Relaxed structures from a DFT study of the reaction Ge2H5* + H* → GeH2* + GeH4(g) (elimination from an adsorbed fragment; the group's GeH3 leaves with the other site's H, and its Ge atom bonds to that site) at the two atoms of one dimer (Ge-Ge2H5 and Ge-H) on otherwise H-covered Si(001)-2×1

They can include metastable forms, forms that only their symmetry keeps from distorting, and reference structures, such as a clean host or a free molecule. Many lattices were held, and may come from another functional. Learned potentials proposed many of the starting structures, and made any amorphous part.

A slab (4 Ge, 52 H and 110 Si atoms), relaxed in r2SCAN+rVV10 with the first 64 atoms held:
166
Lattice="15.3748 0 0 0 15.3748 0 0 0 27.5" pbc="T T F"
H 1.922 0.789 6
H 5.766 0.789 6
H 9.609 0.789 6
H 13.453 0.789 6
H 1.922 3.055 6
H 5.766 3.055 6
H 9.609 3.055 6
H 13.453 3.055 6
H 1.922 4.633 6
H 5.766 4.633 6
H 9.609 4.633 6
H 13.453 4.633 6
H 1.922 6.899 6
H 5.766 6.899 6
H 9.609 6.899 6
H 13.453 6.899 6
H 1.922 8.476 6
H 5.766 8.476 6
H 9.609 8.476 6
H 13.453 8.476 6
H 1.922 10.742 6
H 5.766 10.742 6
H 9.609 10.742 6
H 13.453 10.742 6
H 1.922 12.32 6
H 5.766 12.32 6
H 9.609 12.32 6
H 13.453 12.32 6
H 1.922 14.586 6
H 5.766 14.586 6
H 9.609 14.586 6
H 13.453 14.586 6
Si 1.922 1.922 6.968
Si 5.766 1.922 6.968
Si 9.609 1.922 6.968
Si 13.453 1.922 6.968
Si 1.922 5.766 6.968
Si 5.766 5.766 6.968
Si 9.609 5.766 6.968
Si 13.453 5.766 6.968
Si 1.922 9.609 6.968
Si 5.766 9.609 6.968
Si 9.609 9.609 6.968
Si 13.453 9.609 6.968
Si 1.922 13.453 6.968
Si 5.766 13.453 6.968
Si 9.609 13.453 6.968
Si 13.453 13.453 6.968
Si 0 1.922 8.327
Si 3.844 1.922 8.327
Si 7.687 1.922 8.327
Si 11.531 1.922 8.327
Si 0 5.766 8.327
Si 3.844 5.766 8.327
Si 7.687 5.766 8.327
Si 11.531 5.766 8.327
Si 0 9.609 8.327
Si 3.844 9.609 8.327
Si 7.687 9.609 8.327
Si 11.531 9.609 8.327
Si 0 13.453 8.327
Si 3.844 13.453 8.327
Si 7.687 13.453 8.327
Si 11.531 13.453 8.327
Si 3.876 0 9.682
Si 7.654 0 9.682
Si 11.563 0 9.683
Si 15.342 0 9.683
Si 3.877 3.843 9.681
Si 7.652 3.841 9.678
Si 11.567 3.842 9.678
Si 15.345 3.842 9.68
Si 3.88 7.687 9.686
Si 7.659 7.688 9.69
Si 11.557 7.688 9.69
Si 15.34 7.688 9.687
Si 3.876 11.531 9.682
Si 7.653 11.533 9.679
Si 11.568 11.533 9.678
Si 15.345 11.532 9.682
Si 9.609 3.836 10.94
Si 9.611 11.541 10.941
Si 1.922 0 10.955
Si 9.608 0.001 10.954
Si 1.923 3.843 10.954
Si 1.922 7.688 10.957
Si 9.608 7.689 10.979
Si 1.923 11.53 10.956
Si 5.764 0 11.121
Si 13.452 0 11.123
Si 5.764 3.842 11.12
Si 13.456 3.84 11.117
Si 5.77 7.687 11.132
Si 13.447 7.689 11.13
Si 5.765 11.532 11.12
Si 13.456 11.534 11.12
Si 1.922 1.922 12.269
Si 9.608 1.923 12.265
Si 9.593 5.744 12.269
Si 1.924 5.765 12.268
Si 1.922 9.609 12.273
Si 9.599 9.633 12.273
Si 1.922 13.453 12.269
Si 9.608 13.454 12.265
Si 5.765 1.921 12.522
Si 13.454 1.922 12.524
Si 5.768 5.756 12.526
Si 13.46 5.757 12.521
Si 5.77 9.617 12.527
Si 13.46 9.618 12.528
Si 5.764 13.454 12.521
Si 13.453 13.453 12.526
Si 11.421 5.688 13.743
Si 0.11 1.921 13.762
Si 3.734 1.922 13.762
Si 7.796 1.915 13.758
Si 11.419 1.916 13.759
Si 7.792 5.733 13.773
Si 0.114 5.763 13.764
Si 3.736 5.762 13.76
Si 0.112 9.611 13.774
Si 3.738 9.612 13.763
Si 7.797 9.642 13.77
Si 11.424 9.695 13.755
Si 0.111 13.453 13.762
Si 3.735 13.453 13.762
Si 7.795 13.458 13.757
Si 11.418 13.462 13.759
Ge 10.743 7.688 14.833
Si 0.719 0 14.98
Si 3.126 0 14.98
Si 8.403 -0.001 14.975
Si 10.809 0.002 14.978
Si 0.72 3.841 14.981
Si 3.127 3.843 14.981
Si 8.393 3.821 14.998
Si 10.798 3.812 15.004
Si 0.731 7.683 14.978
Si 3.136 7.686 14.976
Si 0.723 11.536 14.985
Si 3.129 11.532 14.982
Si 8.391 11.553 15
Si 10.793 11.572 15.012
Ge 8.233 7.684 15.084
H 0.184 0.001 16.374
H 3.661 0.001 16.373
H 7.866 0.001 16.368
H 11.348 0.002 16.37
H 0.184 3.841 16.374
H 3.662 3.844 16.375
H 7.856 3.813 16.39
H 11.35 3.825 16.39
H 11.108 7.586 16.43
H 0.218 7.668 16.379
H 3.667 7.684 16.371
H 13.377 9.519 16.358
H 0.191 11.547 16.379
H 3.665 11.534 16.376
H 7.845 11.564 16.388
H 11.341 11.575 16.398
H 9.494 9.211 17.209
Ge 9.372 7.626 17.303
Ge 13.387 9.187 17.849
H 13.301 7.676 18.022
H 14.68 9.701 18.468
H 12.187 9.847 18.515

A slab (3 Ge, 48 H and 110 Si atoms), relaxed in r2SCAN+rVV10 with the first 64 atoms held:
161
Lattice="15.3748 0 0 0 15.3748 0 0 0 27.5" pbc="T T F"
H 1.922 0.789 6
H 5.766 0.789 6
H 9.609 0.789 6
H 13.453 0.789 6
H 1.922 3.055 6
H 5.766 3.055 6
H 9.609 3.055 6
H 13.453 3.055 6
H 1.922 4.633 6
H 5.766 4.633 6
H 9.609 4.633 6
H 13.453 4.633 6
H 1.922 6.899 6
H 5.766 6.899 6
H 9.609 6.899 6
H 13.453 6.899 6
H 1.922 8.476 6
H 5.766 8.476 6
H 9.609 8.476 6
H 13.453 8.476 6
H 1.922 10.742 6
H 5.766 10.742 6
H 9.609 10.742 6
H 13.453 10.742 6
H 1.922 12.32 6
H 5.766 12.32 6
H 9.609 12.32 6
H 13.453 12.32 6
H 1.922 14.586 6
H 5.766 14.586 6
H 9.609 14.586 6
H 13.453 14.586 6
Si 1.922 1.922 6.968
Si 5.766 1.922 6.968
Si 9.609 1.922 6.968
Si 13.453 1.922 6.968
Si 1.922 5.766 6.968
Si 5.766 5.766 6.968
Si 9.609 5.766 6.968
Si 13.453 5.766 6.968
Si 1.922 9.609 6.968
Si 5.766 9.609 6.968
Si 9.609 9.609 6.968
Si 13.453 9.609 6.968
Si 1.922 13.453 6.968
Si 5.766 13.453 6.968
Si 9.609 13.453 6.968
Si 13.453 13.453 6.968
Si 0 1.922 8.327
Si 3.844 1.922 8.327
Si 7.687 1.922 8.327
Si 11.531 1.922 8.327
Si 0 5.766 8.327
Si 3.844 5.766 8.327
Si 7.687 5.766 8.327
Si 11.531 5.766 8.327
Si 0 9.609 8.327
Si 3.844 9.609 8.327
Si 7.687 9.609 8.327
Si 11.531 9.609 8.327
Si 0 13.453 8.327
Si 3.844 13.453 8.327
Si 7.687 13.453 8.327
Si 11.531 13.453 8.327
Si 3.876 0 9.682
Si 7.654 0 9.683
Si 11.563 0 9.683
Si 15.342 0 9.683
Si 3.876 3.843 9.681
Si 7.65 3.841 9.677
Si 11.565 3.842 9.678
Si 15.344 3.843 9.681
Si 3.879 7.687 9.687
Si 7.658 7.688 9.69
Si 11.556 7.687 9.689
Si 15.34 7.688 9.686
Si 3.876 11.531 9.681
Si 7.651 11.533 9.678
Si 11.567 11.533 9.677
Si 15.345 11.532 9.681
Si 9.607 3.836 10.94
Si 9.609 11.539 10.938
Si 1.922 0 10.955
Si 9.609 0 10.955
Si 1.922 3.844 10.955
Si 1.922 7.687 10.956
Si 9.608 7.687 10.977
Si 1.923 11.531 10.955
Si 5.765 0 11.122
Si 13.453 0 11.123
Si 5.764 3.842 11.12
Si 13.455 3.839 11.117
Si 5.769 7.687 11.132
Si 13.446 7.687 11.128
Si 5.764 11.532 11.121
Si 13.455 11.537 11.117
Si 1.922 1.922 12.268
Si 9.607 1.923 12.265
Si 9.596 5.744 12.268
Si 1.922 5.765 12.27
Si 1.923 9.609 12.27
Si 9.6 9.632 12.269
Si 1.922 13.452 12.269
Si 9.608 13.451 12.265
Si 5.765 1.921 12.522
Si 13.453 1.921 12.524
Si 5.768 5.757 12.527
Si 13.459 5.757 12.521
Si 5.769 9.616 12.528
Si 13.461 9.618 12.521
Si 5.765 13.453 12.522
Si 13.453 13.453 12.524
Si 11.422 5.69 13.744
Si 11.424 9.692 13.747
Si 0.11 1.921 13.762
Si 3.734 1.921 13.761
Si 7.796 1.915 13.759
Si 11.419 1.916 13.759
Si 7.795 5.736 13.771
Si 0.111 5.763 13.765
Si 3.734 5.764 13.763
Si 0.113 9.611 13.765
Si 3.735 9.61 13.764
Si 7.799 9.64 13.768
Si 0.11 13.453 13.762
Si 3.734 13.452 13.762
Si 7.796 13.453 13.758
Si 11.419 13.459 13.758
Ge 10.76 7.69 14.847
Si 0.718 0 14.98
Si 3.126 -0.001 14.979
Si 10.81 0 14.976
Si 0.719 3.841 14.983
Si 3.126 3.842 14.982
Si 8.395 3.823 14.997
Si 10.8 3.812 15.004
Si 0.717 7.687 14.981
Si 3.126 7.686 14.981
Si 0.719 11.533 14.982
Si 3.126 11.531 14.982
Si 8.396 11.549 15.001
Si 10.8 11.566 15.01
Si 8.403 15.372 14.975
Ge 8.237 7.685 15.084
H 0.184 -0.001 16.374
H 3.66 -0.001 16.373
H 11.348 0.001 16.369
H 0.184 3.841 16.376
H 3.662 3.842 16.375
H 7.857 3.815 16.389
H 11.354 3.824 16.389
H 11.154 7.616 16.426
H 0.183 7.686 16.375
H 3.659 7.686 16.375
H 0.183 11.533 16.376
H 3.661 11.533 16.375
H 7.85 11.559 16.389
H 11.357 11.556 16.393
H 7.868 15.371 16.368
Ge 9.355 7.587 17.3
H 9.465 9.175 17.257
